Simulation summary

crystal & symmetry & case & method & remark & result \\
\hline
bcc-Mo Σ25(430) STGB with tilt axis [001] & - & - & RPBE & the same calculation in r2SCAN missed its lab check & grain boundary energy 1.500 J/m² \\
one Zr atom on suspended graphene with a V2 defect whose 4 dangling-bond atoms are exchanged alternately for N and O & - & at the global energy minimum & r²SCAN+rVV10 & - & distance from the sheet's mid-plane 0.34 Å; Bader charge of Zr 2.23 e; Hirshfeld moment of Zr 0.00 μB; net spin moment 0 μB; shortest Zr-O distance 1.97 Å; shortest Zr-N distance 2.10 Å \\
mono-H-terminated Si(100)-(2×1) (one H bonded to each dimer atom) & - & etch step (*Si)2(*SiH)SiH + HCl(g) → (*Si)2SiHCl + *SiH2 (HCl breaking the Si-Si dimer bond), A = 1.18 nm² per surface cell & transition-state theory on RPBE//r²SCAN+rVV10 & r2SCAN+rVV10 missed its lab check on barriers & log10 of the rate of crossing the barrier in s⁻¹ (from the gas at 1 Torr, per free site, 25 °C) -23.7; log10 of the rate of crossing the barrier in s⁻¹ (from the gas at 1 Torr, per free site, 250 °C) -12.2; log10 of the rate of crossing the barrier in s⁻¹ (from the gas at 1 Torr, per free site, 600 °C) -5.9 \\
Ag in place of one Ti atom 4.7 Å below the Si-terminated C54-TiSi2(111) surface & - & axes a < b < c & BEEF-vdW on rescaled rev-vdW-DF2 geometries & the same calculation in rev-vdW-DF2 missed its lab check on pure metals; the clean surface is partly reconstructed & substitution energy (Ag taken from solid Ag, Ti returned to solid Ti) 3.62 eV \\
Li in place of Zn at the 180° domain wall on (21-30) in wurtzite ZnO & - & an IDB* with a kink every 2½ cells, whose step moves those kinks, charge -1, one defect per 89 Å² of wall & r²SCAN on r²SCAN+rVV10 geometries & not checked against measurements & barrier for the same area of wall without the defect 0.486 eV \\
MoP & P$\bar{6}$m2 & Al in solid solution, chemical potentials bounded by the elemental phases or spontaneous vacancy formation, competing compounds not considered & optB86b-vdW on r²SCAN geometries & not checked against measurements & equilibrium activation energy of diffusion as an interstitial, from its most stable site (Mo-rich) 5.54 eV; equilibrium activation energy of diffusion as an interstitial, from its most stable site (P-rich) 4.95 eV \\
amorphous Al$_{2}$O$_{3}$ with 7.2 OH groups/nm² & - & C atom (bonded to 3 H and S) of intact adsorbed MeSH, 0.90 nm⁻² coverage & r²SCAN ΔSCF on r²SCAN+rVV10 geometries & its lab check passed, but had no case like this; one small patch, and a learned potential made the glass; the surface is metastable, as it has a lower form & core-level C 1s binding energy (from the vacuum level of the adsorbate-free surface, calibrated to one measured line) 291.09 eV \\
clean (100)-oriented MgO surface & - & O atom (in C5H7O2; bonded to C, and to Mg of the surface; accepting an H bond from O; one of 2 alike) of reacted acetylacetone (enol) (split into C5H7O2 (on Mg) and H (on O)), 0.71 nm⁻² coverage & r²SCAN ΔSCF on r²SCAN+rVV10 geometries & not checked against measurements; other products may be lower & core-level O 1s binding-energy shift (relative to O bonded to C in gaseous Hacac) -1.74 eV; initial-state part of the O 1s shift (relative to O bonded to C in gaseous Hacac) -0.83 eV; final-state (screening) part of the O 1s shift (relative to O bonded to C in gaseous Hacac) -0.91 eV \\
GaAs & F$\bar{4}$3m & ordered alloy with Al substituting for 1 of 4 Ga atoms, neutral Ga$_{3}$AlAs$_{4}$ supercell, space group P$\bar{4}$3m, (111)[11$\bar{2}$] shear, all other stress components relaxed & DFT-r2SCAN & - & strain energy (at 1.4% shear strain) 0.5 meV/atom; strain energy (at 3.5% shear strain) 3.2 meV/atom; strain energy (at 7% shear strain) 12.4 meV/atom; strain energy (at 10.5% shear strain) 27.0 meV/atom; strain energy (at 14% shear strain) 46.3 meV/atom; strain energy (at 17.5% shear strain) 69.5 meV/atom \\
wet-etch step in which HF in water breaks the Si-Ge bond of the SiGe cluster model Si(GeH$_{3}$)$_{2}$F-GeH$_{3}$ & - & extra explicit waters: 3, etchant: 1 M, mechanism: associative & ωB97M-V/SMD//B3LYP-D4 & this method missed its lab check; ωB97M-V's barriers for Ge and SiGe are far above those from measured etch rates & Gibbs energy barrier at 25 °C (largest rise from the reactants or any minimum reached first) 77.3 kJ/mol; log10 of the Eyring rate per bond in s⁻¹ (25 °C, 1 mol/L of etchant) -0.7; log10 of the second-order Eyring rate constant per bond in L mol⁻¹ s⁻¹ (25 °C, dilute limit) -0.7 \\
silicon-doped wurtzite AlN (12.5% of the cation sites) with 4.17% compensating cation vacancies & - & stress-free, Al$_{40}$Si$_{6}$N$_{48}$ SQS supercell, one configuration, monodomain & r²SCAN+rVV10 & not checked against measurements & piezoelectric constant e33 1.50 C/m²; piezoelectric constant e31 -0.54 C/m²; piezoelectric constant e15 -0.31 C/m²; piezoelectric constant e31,f of a clamped film -0.96 C/m² \\
amorphous In-Zn mixed oxide with a molar In-to-Zn ratio of 2:1 & - & O atom (bonded to 3 In and 1 Zn at 2.08 to 2.25 Å), pristine, quenched model 2 & LAK on r²SCAN geometries & such values missed their lab check; a learned potential made the glass & quadrupole coupling C_Q of ¹⁷O -2.01 MHz \\